{"compound": "monoclinic Al1 Cr2 Te6 Tl2", "space_group": "C2/m", "method": "r²SCAN+rVV10", "E_f [eV atom⁻¹]": -0.4}
{"compound": "monoclinic Co1 Fe1 O5 Y1", "space_group": "P21/c", "method": "r²SCAN+U", "E_f [eV atom⁻¹]": -2.2}
{"compound": "orthorhombic Ir2 Ni3 Sr1", "space_group": "Cmcm", "method": "DFT (r2SCAN)", "E_f [eV atom⁻¹]": -0.1}
{"compound": "CsLaTe2", "space_group": "P63/mmc", "method": "r²SCAN+rVV10", "E_f [eV atom⁻¹]": -1.8}
{"compound": "trigonal C2 Nb1 Sn2 Ti3", "space_group": "P3m1", "method": "DFT (r2SCAN)", "E_f [eV atom⁻¹]": -0.7}
{"compound": "Ba2YAg5Se6", "space_group": "C2/m", "method": "r²SCAN+rVV10", "E_f [eV atom⁻¹]": -1.2}
{"compound": "hexagonal Ir1 Se2 Ti6", "space_group": "P-62m", "method": "DFT (r2SCAN)", "E_f [eV atom⁻¹]": -0.8}
{"compound": "monoclinic Cs3 Mg2 Na1 Pb2", "space_group": "Pm", "method": "DFT (r2SCAN)", "E_f [eV atom⁻¹]": -0.2}
{"compound": "monoclinic Cu5 Li8 O10", "space_group": "Cm", "method": "DFT (r2SCAN)", "E_f [eV atom⁻¹]": -1.4}
{"compound": "triclinic Ba1 Cr1 F8 In2", "space_group": "P-1", "method": "r²SCAN+U", "E_f [eV atom⁻¹]": -3.0}
{"compound": "trigonal F2 O6 P2 Sb1", "space_group": "P-3", "method": "r²SCAN+rVV10", "E_f [eV atom⁻¹]": -2.2}
{"compound": "orthorhombic Ir1 N4 Ti6", "space_group": "Cmcm", "method": "DFT (r2SCAN)", "E_f [eV atom⁻¹]": -1.6}